{"formula": "the aqueous cleavage of the Zn-O bond of Zn(OH)(H2O)2-OIn(OH)2(H2O) (a cluster model of an oxide of In, Ga, Zn or Sn, such as IGZO or ITO) by HF", "case": "3 further explicit waters, etchant at 1 mol/L, a path on which the metal first binds the new group", "xc": "LC-ωPBE-D3(BJ)/SMD//B3LYP-D4", "remark": "this method missed its lab check; the metal has fewer neighbors than in many solids, so may react far more easily than its film; the metal may hold too few waters; ωB97M-V's barriers on metals are below measured ones; forms with a further bridge, which can be much lower, were left out", "overall free-energy barrier ΔG‡ (25 °C, largest climb from the reactants or any earlier minimum) [kJ mol⁻¹]": 40.1, "log10 k (Eyring, per bond, k in s⁻¹, 25 °C, 1 M etchant)": 5.8}
{"formula": "the aqueous oxidation of the Si-Si bond of SiF3-SiH3 (a cluster model of silicon) by peracetic acid with HF", "case": "3 further explicit waters, etchant at 1 mol/L, its parts already together, multistep oxidation", "xc": "ωB97M-V/SMD//B3LYP-D4", "remark": "this method missed its lab check", "overall free-energy barrier ΔG‡ (25 °C, largest climb from the reactants or any earlier minimum) [kJ mol⁻¹]": 50.8, "log10 k (Eyring, per bond, k in s⁻¹, 25 °C, 1 M preassociated etchant)": 3.9}
{"formula": "the aqueous cleavage of the Ge-Si bond of GeH(OH)2-SiH3 (a cluster model of SiGe) by acid hydrolysis with H3O⁺", "case": "3 further explicit waters, etchant at 1 mol/L, an alternative to the lowest path found, direct path with no adduct", "xc": "ωB97M-V/SMD//B3LYP-D4", "remark": "this method missed its lab check; probably too high, as the hydronium must stay beside the bond; ωB97M-V's barriers for Ge and SiGe are far above those from measured etch rates", "overall free-energy barrier ΔG‡ (25 °C, largest climb from the reactants or any earlier minimum) [kJ mol⁻¹]": 215.8}
{"formula": "wet-chemical Ge-Si bond oxidation in SiGe (GeH(SiH3)2-SiH3 cluster) by aqueous H2O2 containing NH3", "case": "nonconcerted oxidation, 3 additional explicit H₂O, 1 M preformed etchant complex", "xc": "ωB97M-V/C-PCM//B3LYP-D4", "remark": "this method missed its lab check; ωB97M-V's barriers for Ge and SiGe are far above those from measured etch rates", "overall free-energy barrier ΔG‡ (25 °C, largest climb from the reactants or any earlier minimum) [kJ mol⁻¹]": 83.0, "log10 k (Eyring, per bond, k in s⁻¹, 25 °C, 1 M preassociated etchant)": -1.8}
{"formula": "H3PO4-induced splitting of Ti(OH)3-OTi(OH)3 (TiO2 model cluster) at its Ti–O bond under aqueous conditions", "case": "with 2 extra explicit water molecules and 1 M etchant, route where the new group first attaches to the metal", "xc": "ωB97M-V/SMD//B3LYP-D4", "remark": "this method missed its lab check; B3LYP-D4 and ωB97M-V disagree, so the saddle may be misplaced; the metal has fewer neighbors than in many solids, so may react far more easily than its film; the metal may hold too few waters; ωB97M-V's barriers on metals are below measured ones; forms with a further bridge, which can be much lower, were left out", "overall free-energy barrier ΔG‡ (25 °C, largest climb from the reactants or any earlier minimum, even an off-pathway one) [kJ mol⁻¹]": 55.6, "log10 k (Eyring, per bond, k in s⁻¹, 25 °C, 1 M etchant)": 3.1}
{"formula": "the aqueous cleavage of the Cd-Se bond of Cd(OH)(H2O)2-SeH (a cluster model of CdSe) by HF", "case": "3 further explicit waters, etchant at 1 mol/L, an alternative to the lowest path found, direct path with no adduct", "xc": "ωB97M-V/C-PCM//B3LYP-D4", "remark": "this method missed its lab check; the metal has fewer neighbors than in many solids, so may react far more easily than its film; the metal may hold too few waters; ωB97M-V's barriers on metals are below measured ones", "overall free-energy barrier ΔG‡ (25 °C, largest climb from the reactants or any earlier minimum) [kJ mol⁻¹]": 66.2}
{"formula": "cleavage of the Zn–O bond in the Zn(OH)(H2O)2–OZn(OH)(H2O)2 cluster (a model of In, Ga, Zn or Sn oxide, e.g. IGZO or ITO) by aqueous HF2⁻", "case": "3 additional explicit water molecules, 1 M etchant, alternative to the lowest pathway found, incoming group binds to the metal first", "xc": "ωB97M-V/SMD//B3LYP-D4", "remark": "this method missed its lab check; the metal has fewer neighbors than in many solids, so may react far more easily than its film; the metal may hold too few waters; ωB97M-V's barriers on metals are below measured ones; forms with a further bridge, which can be much lower, were left out", "overall free-energy barrier ΔG‡ (25 °C, largest climb from the reactants or any earlier minimum) [kJ mol⁻¹]": 40.6}
{"formula": "aqueous cleavage of the Si-N bond of SiCl(OH)2-NHSiH3 (a cluster model of nitride with leftover Cl) by HF with H3PO4", "case": "3 extra explicit H2O, [preassociated etchant] = 1 M, associative alternative to the lowest-energy path found", "xc": "r²SCAN-D4/SMD//B3LYP-D4", "remark": "this method missed its lab check; ωB97M-V's Si-N barriers are far below those from measured etch rates", "overall free-energy barrier ΔG‡ (25 °C, largest climb from the reactants or any earlier minimum) [kJ mol⁻¹]": 44.2}
{"formula": "H3PO4-induced splitting of Y(OH)F(H2O)-OY(OH)2(H2O) (Y2O3 model cluster) at its Y–O bond under aqueous conditions", "case": "with 3 extra explicit water molecules and 1 M etchant, route where the new group first attaches to the metal", "xc": "ωB97M-V/SMD//B3LYP-D4", "remark": "this method missed its lab check; the vibrations don't confirm a saddle; the metal has fewer neighbors than in many solids, so may react far more easily than its film; the metal may hold too few waters; ωB97M-V's barriers on metals are below measured ones; forms with a further bridge, which can be much lower, were left out", "overall free-energy barrier ΔG‡ (25 °C, largest climb from the reactants or any earlier minimum) [kJ mol⁻¹]": 40.7, "log10 k (Eyring, per bond, k in s⁻¹, 25 °C, 1 M etchant)": 5.7}
{"formula": "the aqueous cleavage of the Si-Ge bond of SiH2(GeH3)-GeH3 (a cluster model of SiGe) by water", "case": "no further explicit waters, etchant at 1 mol/L, direct path with no adduct", "xc": "r²SCAN-D4/SMD//B3LYP-D4", "remark": "this method missed its lab check; ωB97M-V's barriers for Ge and SiGe are far above those from measured etch rates", "overall free-energy barrier ΔG‡ (25 °C, largest climb from the reactants or any earlier minimum) [kJ mol⁻¹]": 160.3, "log₁₀(k_TST/s⁻¹) per bond (pure H₂O, 25 °C)": -15.3}
{"formula": "H3PO4 attack with Si–N bond breaking at the SiF2-NH site of a SiF2NH(SiH2NH) ring cluster representing silicon nitride in aqueous medium", "case": "3 added explicit waters, c(etchant) = 1 mol/L, associative path instead of the lowest path located", "xc": "ωB97M-V/C-PCM//B3LYP-D4", "remark": "this method missed its lab check; ωB97M-V's Si-N barriers are far below those from measured etch rates", "overall free-energy barrier ΔG‡ (25 °C, largest climb from the reactants or any earlier minimum) [kJ mol⁻¹]": 31.6}
{"formula": "neutral Sn–O bond hydrolysis in Sn(OH)3–OSn(OH)3 (SnO2 cluster model) in water", "case": "hydrolysis pathway, in pure water, 6 extra water molecules treated explicitly", "xc": "ωB97M-V/C-PCM//B3LYP-D4", "remark": "this method missed its lab check; a structure keeps a stray imaginary mode; the metal has fewer neighbors than in many solids, so may react far more easily than its film; the metal may hold too few waters; ωB97M-V's barriers on metals are below measured ones; forms with a further bridge, which can be much lower, were left out", "overall free-energy barrier ΔG‡ (25 °C, largest climb from the reactants or any earlier minimum) [kJ mol⁻¹]": 55.5, "log₁₀(k_TST/s⁻¹) per bond (pure H₂O, 25 °C)": 3.1}
{"formula": "hydrolysis of the Si-Si bond in Si(SiH3)(OH)2-SiH3 (a cluster model of silicon) in aqueous solution", "case": "in neat water with 2 additional explicit waters, direct route without adduct formation", "xc": "ωB97M-V/SMD//B3LYP-D4", "remark": "this method missed its lab check; a lower path may exist", "overall free-energy barrier ΔG‡ (25 °C, largest climb from the reactants or any earlier minimum) [kJ mol⁻¹]": 96.1, "log₁₀(k_TST/s⁻¹) per bond (pure H₂O, 25 °C)": -4.0}
{"formula": "the aqueous cleavage of the Ga-O bond of GaF2(H2O)-OGa(OH)2(H2O) (a cluster model of Ga2O3) by acid hydrolysis with H3O⁺", "case": "3 further explicit waters, etchant at 1 mol/L, hydrolysis", "xc": "ωB97M-V/C-PCM//B3LYP-D4", "remark": "this method missed its lab check; the metal has fewer neighbors than in many solids, so may react far more easily than its film; the metal may hold too few waters; ωB97M-V's barriers on metals are below measured ones; forms with a further bridge, which can be much lower, were left out", "overall free-energy barrier ΔG‡ (25 °C, largest climb from the reactants or any earlier minimum) [kJ mol⁻¹]": 57.6, "log10 k (Eyring, per bond, k in s⁻¹, 25 °C, 1 M etchant)": 2.7}
{"formula": "the aqueous cleavage of the Ga-N bond of GaCl2(H2O)-NHGa(OH)2(H2O) (a cluster model of GaN) by HCl", "case": "3 further explicit waters, etchant at 1 mol/L, its parts already together, a path on which the metal first binds the new group", "xc": "LC-ωPBE-D3(BJ)/SMD//B3LYP-D4", "remark": "this method missed its lab check; the metal has fewer neighbors than in many solids, so may react far more easily than its film; the metal may hold too few waters; ωB97M-V's barriers on metals are below measured ones; forms with a further bridge, which can be much lower, were left out", "overall free-energy barrier ΔG‡ (25 °C, largest climb from the reactants or any earlier minimum) [kJ mol⁻¹]": 74.3, "log10 k (Eyring, per bond, k in s⁻¹, 25 °C, 1 M preassociated etchant)": -0.2}
{"formula": "Si–C bond cleavage by HF in the low-k organosilicate cluster model Si(OH)3-CH3 in aqueous solution", "case": "4 further explicit waters, etchant at 1 mol/L, a second alternative to the lowest path found, dissociative path", "xc": "ωB97M-V/SMD//B3LYP-D4", "remark": "this method missed its lab check; rough, as a constrained structure stands in for a saddle", "overall free-energy barrier ΔG‡ (25 °C, largest climb from the reactants or any earlier minimum) [kJ mol⁻¹]": 184.3}
{"formula": "F⁻-induced Mo–O bond scission in the MoO3 model cluster MoO2(OH)-OMoO2OH in water", "case": "with 3 extra explicit water molecules and 1 M etchant, route where the new group first attaches to the metal", "xc": "ωB97M-V/SMD//B3LYP-D4", "remark": "this method missed its lab check; the metal has fewer neighbors than in many solids, so may react far more easily than its film; the metal may hold too few waters; ωB97M-V's barriers on metals are below measured ones; forms with a further bridge, which can be much lower, were left out", "overall free-energy barrier ΔG‡ (25 °C, largest climb from the reactants or any earlier minimum) [kJ mol⁻¹]": 35.6, "log10 k (Eyring, per bond, k in s⁻¹, 25 °C, 1 M etchant)": 6.6}
{"formula": "HBr-induced splitting of In(OH)2(H2O)-PH2 (InP model cluster) at its In–P bond under aqueous conditions", "case": "pathway with the new ligand coordinating to the metal first, 3 additional explicit waters, preformed etchant complex at 1 mol/L", "xc": "ωB97M-V/SMD//B3LYP-D4", "remark": "this method missed its lab check; the metal has fewer neighbors than in many solids, so may react far more easily than its film; the metal may hold too few waters; ωB97M-V's barriers on metals are below measured ones", "overall free-energy barrier ΔG‡ (25 °C, largest climb from the reactants or any earlier minimum) [kJ mol⁻¹]": 95.6, "log10 k (Eyring, per bond, k in s⁻¹, 25 °C, 1 M preassociated etchant)": -4.0}
{"formula": "cleavage of the Si-N bond in Si(NHSiH3)2(NH2)-NHSiH3 (Si3N4 cluster model) by aqueous HF in the presence of H3PO4", "case": "1 M pre-complexed etchant, +3 explicit H2O, associative route", "xc": "LC-ωPBE-D3(BJ)/SMD//B3LYP-D4", "remark": "this method missed its lab check; ωB97M-V's Si-N barriers are far below those from measured etch rates", "overall free-energy barrier ΔG‡ (25 °C, largest climb from the reactants or any earlier minimum) [kJ mol⁻¹]": 36.4, "log10 k (Eyring, per bond, k in s⁻¹, 25 °C, 1 M preassociated etchant)": 6.4}
{"formula": "the aqueous cleavage of the Si-O bond of Si(CH3)2(OH)-OSi(OH)3 (a cluster model of a low-k organosilicate) by HF with H3PO4", "case": "3 further explicit waters, etchant at 1 mol/L, its parts already together, an alternative to the lowest path found, associative path", "xc": "PBE0-D3(BJ)/SMD//B3LYP-D4", "remark": "this method missed its lab check", "overall free-energy barrier ΔG‡ (25 °C, largest climb from the reactants or any earlier minimum) [kJ mol⁻¹]": 78.7}
{"formula": "cleavage of the Si-H bond of Si(CH3)3-H (a cluster model of hydrogen-rich SiC or SiCO) by OH⁻ in aqueous solution", "case": "3 additional explicit water molecules, 1 M etchant, associative mechanism", "xc": "PBE0-D3(BJ)/SMD//B3LYP-D4", "remark": "this method missed its lab check", "overall free-energy barrier ΔG‡ (25 °C, largest climb from the reactants or any earlier minimum) [kJ mol⁻¹]": 85.9, "log10 k (Eyring, per bond, k in s⁻¹, 25 °C, 1 M etchant)": -2.3}
{"formula": "the aqueous cleavage of the Si-Ge bond of Si(GeH3)2(OH)-GeH3 (a cluster model of SiGe) by HF with H3O⁺", "case": "3 further explicit waters, etchant at 1 mol/L, its parts already together, an alternative to the lowest path found, associative path", "xc": "LC-ωPBE-D3(BJ)/SMD//B3LYP-D4", "remark": "this method missed its lab check; ωB97M-V's barriers for Ge and SiGe are far above those from measured etch rates", "overall free-energy barrier ΔG‡ (25 °C, largest climb from the reactants or any earlier minimum) [kJ mol⁻¹]": 124.9}
{"formula": "aqueous Si-N bond cleavage of Si(NH2)2-NH in the Si(NH2)2NH(SiH2NH)3 ring (silicon nitride cluster model) by HF with H3O⁺", "case": "1 M pre-complexed etchant, +3 explicit H2O, associative route", "xc": "ωB97M-V/SMD//B3LYP-D4", "remark": "this method missed its lab check; another path, with a much lower barrier, may be taken instead; ωB97M-V's Si-N barriers are far below those from measured etch rates", "overall free-energy barrier ΔG‡ (25 °C, largest climb from the reactants or any earlier minimum) [kJ mol⁻¹]": 43.2, "log10 k (Eyring, per bond, k in s⁻¹, 25 °C, 1 M preassociated etchant)": 5.2}
{"formula": "aqueous SiF3-N(CH3)SiH3 + HF2⁻ reaction (Si–N cleavage, SiCN cluster model)", "case": "3 added explicit waters, c(etchant) = 1 mol/L, associative path instead of the lowest path located", "xc": "r²SCAN-D4/SMD//B3LYP-D4", "remark": "this method missed its lab check; ωB97M-V's Si-N barriers are far below those from measured etch rates", "overall free-energy barrier ΔG‡ (25 °C, largest climb from the reactants or any earlier minimum) [kJ mol⁻¹]": 38.7}